Formula	Case	Method	Displacement of the Y atom from the lattice site (charge +1) [Å]
tausonite (SrTiO3)	Y_Ti defect	DD-RSH-CAM	0.10